At the DFT-r2SCAN level, HfTi$_{3}$Pd$_{12}$ (P4/mmm, No. 123) shows a Drude plasma frequency of 2.23 eV, a root-mean-square Fermi velocity of 3.01 ×10⁵ m/s, a product of resistivity and mean free path of 38.7 ×10⁻¹⁶ Ω m², a ħω_p,min of 1.84 eV, a largest principal value of ω$_{p}$ of 2.40 eV and a product of bulk resistivity and mean free path (ρ$_{0λ}$) along the optimal axis of 33.2 ×10⁻¹⁶ Ω m².
According to DFT-r2SCAN, Sc$_{4}$TaN$_{5}$ (Immm, No. 71) has a small-sphere absorption in water over the 400–700 nm range of 25 μm²/μm³ and a small-sphere absorption in water over the 700–1350 nm range of 12 μm²/μm³.
According to r2SCAN shifted to the HSE06 gap, NaZn$_{4}$As$_{3}$ (R$\bar{3}$m, No. 166) has a calculated blueshift of the absorption onset from the bandgap of 0.81 eV, a photon energy hν at the 10 per micron onset of direct absorption of 1.92 eV, a direct contribution to the absorption coefficient at 589 nm of 22 per μm and a theoretical maximum power conversion efficiency of a 0.5 μm thick solar cell from direct absorption of 15.8 %.
According to DFT-r2SCAN, the Mössbauer signal from 151Eu nuclei in quadruple perovskite EuCu$_{3}$Fe$_{4}$O$_{12}$ has an isomeric shift of Eu referred to EuF$_{3}$ of -1.9 mm/s.
At the r2SCAN+rVV10 level, C$_{32}$H$_{20}$N$_{4}$ (P$\bar{1}$, No. 2) shows a Pugh ratio (K/G) of 2.66, a longitudinal wave speed c$_{L}$ of 3.81 km/s, a sound velocity v$_{T}$ (shear mode) of 1.91 km/s, an average acoustic velocity of 2.14 km/s, a θ$_{D}$ of 295 K and a κ$_{min}$ of 0.91 W m⁻¹ K⁻¹.
At the r2SCAN shifted to the HSE06 gap level, Ho$_{3}$CuGeS$_{7}$ (P6$_{3}$, No. 173) (remark: 4f levels left out) shows a photon energy hν at the 1 per micron onset of direct absorption of 3.09 eV, a calculated blueshift of the absorption onset from the bandgap of 0.28 eV, a photon energy hν at the 10 per micron onset of direct absorption of 3.58 eV, a direct contribution to the absorption coefficient at 589 nm of 0.00 per μm and a theoretical maximum power conversion efficiency of a 0.5 μm thick solar cell from direct absorption of 3.6 %.
At the DFT-r2SCAN level, NbFe$_{2}$Ni$_{9}$ (P4/mmm, No. 123) shows a 4d-projected local density of states at the Fermi level per eV per niobium atom of 0.32, a 3d-projected local density of states at the Fermi level per eV per iron atom of 0.23 and a 3d-projected local density of states at the Fermi level per eV per nickel atom of 0.49.
At the DFT-r2SCAN level, TiCrSi$_{2}$ (Pbam, No. 55) shows a shortest Cr–Si distance of 2.32 Å, a d$_{NN}$(Cr–Cr) of 2.42 Å and a shortest Ti–Si distance of 2.59 Å.
According to r2SCAN+rVV10, Ba$_{2}$La$_{2}$Bi$_{2}$P (I4/mmm, No. 139) has a ⟨ε$_{2}$^inter⟩ (800–2500 nm) of 5.3.
According to DFT-r2SCAN, Sc$_{2}$HfPt$_{2}$ (P4/mbm, No. 127) has a lightness in the CIE L*a*b* color space of 80, a CIELAB red-green coordinate a* of -3, a b* (CIELAB color) of 10 and a C* value in CIELAB color space of 11.
According to DFT-r2SCAN, TlHSO$_{4}$ (P2$_{1}$/m, No. 11) has a 6s orbital population per Tl atom (occupied states) of 1.9, an occupied Tl 6s band centre relative to the VBM of -1.88 eV, a 6p orbital population per Tl atom (occupied states) of 0.4, an occupied Tl 6p band centre relative to the VBM of -3.62 eV, a 1s orbital population per H atom (occupied states) of 0.4 and an occupied H 1s band centre relative to the VBM of -8.60 eV.
According to DFT-r2SCAN, Cs3CuCd2F9 (C2/m) has an energy above hull (E$_{hull}$) of 20 meV atom⁻¹, a cohesive energy of the solid of 3.65 eV atom⁻¹ and a crystal density of 5.65 g/cm^3.
At the DFT-r2SCAN level, Mn$_{6}$Ge$_{2}$CN (P$\bar{4}$m2, No. 115) shows a density of states at the Fermi level of 0.35 per eV per atom.
At the DFT-r2SCAN level, LaAsO3 (R3m) shows a ΔE$_{f}$ of -2.53 eV atom⁻¹.
At the r2SCAN+rVV10 level, La$_{2}$BiCuSe$_{5}$ (Cmc2$_{1}$, No. 36) shows a valence-band separation E$_{v1}$ − E$_{v2}$ of 0.08 eV.
At the DFT-r2SCAN level, Ag$_{3}$GeCl$_{2}$F$_{6}$ (C2/m, No. 12) shows a main component V$_{zz}$ of the EFG tensor at Ge of -2.46 ×10²¹ V/m², an EFG asymmetry parameter η at the Ge site of 0.58, an absolute value of the nuclear quadrupole coupling constant of germanium of 11.6 MHz, a Ge NQR frequency ν$_{NQR}$ (highest line) of 1.89 MHz, a main component V$_{zz}$ of the EFG tensor at Cl of 13.7 ×10²¹ V/m² and an EFG asymmetry parameter η at the Cl site of 0.29.
At the DFT-HSE06 level, calcium selenite (Pnma, No. 62) shows a calculated minimum direct band gap of 5.84 eV and a calculated electronic band gap E$_{g}$ with SOC included of 5.64 eV.
At the DFT-r2SCAN level, Ta$_{4}$N$_{5}$ (I4/m, No. 87) (remark: metallic, and in good metals electrons carry most of the heat) shows an electronic heat conductivity λ$_{e}$ at 300 K by the Wiedemann–Franz–Lorenz law of 9.4 W m⁻¹ K⁻¹, a Pugh ratio (K/G) of 1.72, a longitudinal wave speed c$_{L}$ of 6.51 km/s, a sound velocity v$_{T}$ (shear mode) of 3.72 km/s, an average acoustic velocity of 4.14 km/s, a θ$_{D}$ of 551 K and a κ$_{min}$ of 1.6 W m⁻¹ K⁻¹.
At the DFT-r2SCAN level, RuAl$_{3}$ (Cmcm, No. 63) shows a single-crystal elastic constant C11 of 200 GPa, a single-crystal elastic constant C12 of 89.7 GPa, a single-crystal elastic constant C13 of 73.5 GPa, a single-crystal elastic constant C22 of 308 GPa, a single-crystal elastic constant C23 of 88.8 GPa and a single-crystal elastic constant C33 of 257 GPa.
According to r2SCAN+U, Cu2FeAsO6 (P1) has a single-crystal elastic constant C24 of 11.5 GPa, a single-crystal elastic constant C25 of -1.9 GPa, a single-crystal elastic constant C26 of -7.3 GPa, a single-crystal elastic constant C34 of 35.0 GPa, a single-crystal elastic constant C35 of 10.1 GPa and a single-crystal elastic constant C36 of -11.3 GPa.
According to r2SCAN+SOC, KNaTlF$_{5}$ (C2/c, No. 15) has a valence-band spin splitting Δ$_{v}$ of 0.00 meV, a spin-splitting coefficient α$_{VB}$ of 0.00 eV Å, a spin-orbit-induced spin splitting in the conduction band of 0.00 meV and a conduction band spin splitting parameter α$_{c}$ of 0.00 eV Å.
According to DFT-r2SCAN, FeCo$_{4}$Zn (Cmmm, No. 65) has a main component V$_{zz}$ of the EFG tensor at Fe of -1.34 ×10²¹ V/m², an EFG asymmetry parameter η at the Fe site of 0.66, a main component V$_{zz}$ of the EFG tensor at Zn of 0.51 ×10²¹ V/m², an EFG asymmetry parameter η at the Zn site of 0.62, an absolute value of the nuclear quadrupole coupling constant of zinc of 1.51 MHz and a Zn NQR frequency ν$_{NQR}$ (highest line) of 0.424 MHz.
According to DFT-r2SCAN, CeLi3Se3 (R-3) has a mean net atomic charge of Li from Bader analysis of 0.88 e, a mean net atomic charge of Ce from Bader analysis of 1.81 e and a mean net atomic charge of Se from Bader analysis of -1.49 e.
According to DFT-r2SCAN, Zr$_{2}$Mn$_{3}$ (Fdd2, No. 43) has a mean net atomic charge of Zr from Bader analysis of 1.09 e and a mean net atomic charge of Mn from Bader analysis of -0.73 e.